Computed values

Q: What does TASK give for monoclinic NbMo2Pt2Ge6 [Cm]?
A: The DOS within ~0.4 eV of EF is 0.476 states/eV per atom.

Task: estimate the HSE06 hybrid DFT result for Bi2Sb2Se3Te3 [Pm] (remark: doubtful: it includes the strain energy of another functional's geometry).
Answer: E_form 0.05 eV atom⁻¹

Q: What does HSE06 hybrid DFT give for BaHSeBr [P63mc]?
A: The E_form is -1.50 eV atom⁻¹.

Q: What does SG4 give for monoclinic La3Ru2Zn4 [C2/m]?
A: The computed VBM–CBM gap is 0.00 eV.

Task: estimate the HSE06 hybrid DFT result for cubic Pd7Tl [Fm-3m].
Answer: E_form -0.20 eV atom⁻¹

Q: What does PET-MAD-S 1.6 (machine-learned potential) give for AsBi3Se2Te4 [Imm2] (remark: without LO-TO splitting)?
A: The maximum zone-center phonon frequency (no LO-TO splitting) is 174 cm^-1.

Task: estimate the SOGGA11 result for Ti4AuC2As [P-6m2] (+4.5% uniaxial strain along [11-20], other dimensions held).
Answer: computed VBM–CBM gap 0.00 eV

Task: estimate the DFT-LDA result for monoclinic Fe2P2O7 [P2_1/c].
Answer: total magnetic moment per atom 0.73 μ_B/atom

Q: What does DFT (PBEsol) give for cubic VMn3 [Pm-3m]?
A: The softest optical mode frequency at q = 0 (negative if unstable) is 152.6 cm^-1.

Task: estimate the PET-OMAD-S (machine-learned potential) result for hexagonal-diamond Ge [P63/mmc] (+1.5% biaxial strain in the (11-20) plane).
Answer: strain energy 4.121 meV atom⁻¹ and ⟨σ∥⟩ (tension positive) 1.915 GPa

Task: estimate the RS-DDH result for rhombohedral RbBrCl2 [R-3m] (+2% biaxial strain parallel to (0001), zero out-of-plane strain).
Answer: computed Eg^dir 5.397 eV

Q: What does MACE-MPA-0 (machine-learned potential) give for tetragonal TaCo3Al2 [P4/mmm]?
A: The stiffness matrix element C44 is 93.78 GPa, the Poisson's ratio (Hill) is 0.304, the isotropic aggregate VP is 5.876 km s⁻¹, the vt (polycrystal) is 3.118 km s⁻¹ and the Debye temperature from elastic constants is 446.6 K.

Q: What does LMBJ give for Al3PAs2 [I-4m2] (remark: doubtful)?
A: The CBM effective mass is 0.36 m₀.

Task: estimate the BEEF-vdW result for monoclinic Sn4Si9C [Cm].
Answer: cell volume per atom 22.2 A^3/atom

Task: estimate the DFT (PBEsol) result for ZrWNbC3 [P3m1].
Answer: cell volume per atom 11.2 A^3/atom

Q: What does DFT (PBEsol) give for cubic LiTiRhSn [F-43m] (remark: without LO-TO splitting)?
A: The maximum zone-center phonon frequency (no LO-TO splitting) is 413 cm^-1.

Q: What does WC give for monoclinic NiAu2 [C2/m] (at 16 GPa)?
A: The DOS within ~0.2 eV of EF is 0.773 states/eV per atom, the degree of spin polarisation around EF is -33.52 % and the largest local magnetic moment (spin contribution) is 0.248 μB.

Q: What does DFT (PBEsol) give for hexagonal TlIrS2 [P6_3/mmc] (remark: without LO-TO splitting)?
A: The maximum zone-center phonon frequency (no LO-TO splitting) is 331 cm^-1.

Q: What does DFT-LDA give for trigonal ordered Sn2ZnSe2.5Te0.5 [P3m1] (in the unit cell of Hg4Zn2Se5Te)?
A: The DOS within ~0.4 eV of EF is 0.243 states/eV per atom.

Task: estimate the r2SCAN meta-GGA result for tetragonal Ti4NbN4 [I4/m].
Answer: lattice constant a 6.707 Å, cell parameter along the c axis 4.265 Å, ρ 5.893 g/cc and average nearest-neighbor distance ⟨dNN⟩ 2.076 Å

Task: estimate the r²SCAN+D3(BJ) result for NOCl [Pnma] (at 2 GPa).
Answer: cell volume per atom 16.1 A^3/atom

Q: What does RS-DDH give for Ba2SrPbS4 [P2/m] (on the lattice of Ba2SrCaS4)?
A: The computed VBM–CBM gap is 3.07 eV.

Task: estimate the MN15-L result for rhombohedral CsIrF6 [R-3m] (+1.5% uniaxial strain parallel to [0001]).
Answer: largest local magnetic moment (spin contribution) 1.488 μB

Q: What does TPSS give for TiWCo6 [Fm-3m]?
A: The cell volume per atom is 11.2 A^3/atom.